With LDA, we obtain for N in dilute solid solution in HfAl$_{4}$C$_{4}$ (space group P$\bar{3}$m1, no. 164) an E$_{sol}$(N_C) of -3.80 eV, a solution energy of N on the C site at saturation of -0.64 eV and a volume change per N atom substituting for C of -3.4 Å3.
Calculations on N in dilute solid solution in Zr$_{2}$V$_{2}$C$_{3}$ (space group C2/m, no. 12) with r²SCAN yield an E$_{sol}$(N_C) of -3.21 eV, a solution energy of N on the C site at saturation of 0.41 eV and a volume change per N atom substituting for C of -1.8 Å3.